Simulation summary

| crystal | case | theory | remark | result |
|---|---|---|---|---|
| gaseous Mo(NMe2)2 | name: bis(dimethylamido)molybdenum | G0W0@ωB97X-D3(BJ)//ωB97X-D3(BJ) | not checked against measurements | ionization energy of occupied level 19, counted from the highest, degenerate levels grouped 19.7 eV; ionization energy of occupied level 20, counted from the highest, degenerate levels grouped 22.6 eV; ionization energy of occupied level 21, counted from the highest, degenerate levels grouped 26.9 eV |
| gaseous InMe(OEt) | name: ethoxo(methyl)indium | G0W0@ωB97X-D3(BJ)//ωB97X-D3(BJ) | not checked against measurements | ionization energy of occupied level 19, counted from the highest, degenerate levels grouped 24.3 eV; ionization energy of occupied level 20, counted from the highest, degenerate levels grouped 24.4 eV; ionization energy of occupied level 21, counted from the highest, degenerate levels grouped 29.3 eV |
| gaseous SnCl(NMe2)2 | name: chlorobis(dimethylamido)tin | G0W0@ωB97X-D3(BJ)//ωB97X-D3(BJ) | not checked against measurements | ionization energy of occupied level 19, counted from the highest, degenerate levels grouped 17.0 eV; ionization energy of occupied level 20, counted from the highest, degenerate levels grouped 20.1 eV; ionization energy of occupied level 21, counted from the highest, degenerate levels grouped 20.4 eV; ionization energy of occupied level 22, counted from the highest, degenerate levels grouped 22.9 eV; ionization energy of occupied level 23, counted from the highest, degenerate levels grouped 23.9 eV; ionization energy of occupied level 24, counted from the highest, degenerate levels grouped 27.4 eV |
| gaseous FeCl(CO)3 | name: tricarbonylchloroiron | G0W0@ωB97X-D3(BJ)//ωB97X-D3(BJ) | not checked against measurements; a ground state's spin is unsure | ionization energy of occupied level 19, counted from the highest, degenerate levels grouped 19.7 eV; ionization energy of occupied level 20, counted from the highest, degenerate levels grouped 20.1 eV; ionization energy of occupied level 21, counted from the highest, degenerate levels grouped 23.4 eV; ionization energy of occupied level 22, counted from the highest, degenerate levels grouped 35.8 eV |
| gaseous Al(acac)2 | name: bis(acetylacetonato)aluminium | G0W0@ωB97X-D3(BJ)//ωB97X-D3(BJ) | not checked against measurements | ionization energy of occupied level 19, counted from the highest, degenerate levels grouped 13.7 eV; ionization energy of occupied level 20, counted from the highest, degenerate levels grouped 14.0 eV; ionization energy of occupied level 21, counted from the highest, degenerate levels grouped 14.1 eV; ionization energy of occupied level 22, counted from the highest, degenerate levels grouped 14.4 eV; ionization energy of occupied level 23, counted from the highest, degenerate levels grouped 15.1 eV; ionization energy of occupied level 24, counted from the highest, degenerate levels grouped 15.1 eV |
| gaseous Y(OH)(OiPr)2 | name: hydroxodiisopropoxoyttrium | G0W0@ωB97X-D3(BJ)//ωB97X-D3(BJ) | not checked against measurements | ionization energy of occupied level 19, counted from the highest, degenerate levels grouped 32.5 eV |
| gaseous Si(nBu)Cl2 | name: butyldichlorosilicon | G0W0@ωB97X-D3(BJ)//ωB97X-D3(BJ) | not checked against measurements | ionization energy of occupied level 19, counted from the highest, degenerate levels grouped 23.7 eV; ionization energy of occupied level 20, counted from the highest, degenerate levels grouped 25.1 eV; ionization energy of occupied level 21, counted from the highest, degenerate levels grouped 25.5 eV; ionization energy of occupied level 22, counted from the highest, degenerate levels grouped 25.8 eV |
| gaseous RhCp(cod) | name: (1,5-cyclooctadiene)(cyclopentadienyl)rhodium | G0W0@ωB97X-D3(BJ)//ωB97X-D3(BJ) | not checked against measurements | ionization energy of occupied level 19, counted from the highest, degenerate levels grouped 16.2 eV; ionization energy of occupied level 20, counted from the highest, degenerate levels grouped 16.9 eV; ionization energy of occupied level 21, counted from the highest, degenerate levels grouped 17.4 eV; ionization energy of occupied level 22, counted from the highest, degenerate levels grouped 17.8 eV; ionization energy of occupied level 23, counted from the highest, degenerate levels grouped 19.2 eV; ionization energy of occupied level 24, counted from the highest, degenerate levels grouped 21.1 eV |
| gaseous PtMe(cod) | name: (1,5-cyclooctadiene)(methyl)platinum | G0W0@ωB97X-D3(BJ)//ωB97X-D3(BJ) | not checked against measurements | ionization energy of occupied level 19, counted from the highest, degenerate levels grouped 15.8 eV; ionization energy of occupied level 20, counted from the highest, degenerate levels grouped 16.8 eV; ionization energy of occupied level 21, counted from the highest, degenerate levels grouped 17.6 eV; ionization energy of occupied level 22, counted from the highest, degenerate levels grouped 18.4 eV; ionization energy of occupied level 23, counted from the highest, degenerate levels grouped 19.9 eV; ionization energy of occupied level 24, counted from the highest, degenerate levels grouped 20.5 eV |
| gaseous Pt(CO)2(PMe3) | name: dicarbonyl(trimethylphosphine)platinum | G0W0@ωB97X-D3(BJ)//ωB97X-D3(BJ) | not checked against measurements | ionization energy of occupied level 19, counted from the highest, degenerate levels grouped 24.8 eV; ionization energy of occupied level 20, counted from the highest, degenerate levels grouped 34.0 eV |
| gaseous Ru(CO)3(thf) | name: tricarbonyl(tetrahydrofuran)ruthenium | G0W0@ωB97X-D3(BJ)//ωB97X-D3(BJ) | not checked against measurements | ionization energy of occupied level 19, counted from the highest, degenerate levels grouped 18.0 eV; ionization energy of occupied level 20, counted from the highest, degenerate levels grouped 18.1 eV; ionization energy of occupied level 21, counted from the highest, degenerate levels grouped 18.4 eV; ionization energy of occupied level 22, counted from the highest, degenerate levels grouped 20.8 eV; ionization energy of occupied level 23, counted from the highest, degenerate levels grouped 20.8 eV; ionization energy of occupied level 24, counted from the highest, degenerate levels grouped 24.8 eV |
| gaseous Rh(C5Me5) | name: (pentamethylcyclopentadienyl)rhodium | G0W0@ωB97X-D3(BJ)//ωB97X-D3(BJ) | not checked against measurements | ionization energy of occupied level 19, counted from the highest, degenerate levels grouped 19.7 eV; ionization energy of occupied level 20, counted from the highest, degenerate levels grouped 22.6 eV; ionization energy of occupied level 21, counted from the highest, degenerate levels grouped 24.0 eV; ionization energy of occupied level 22, counted from the highest, degenerate levels grouped 26.4 eV |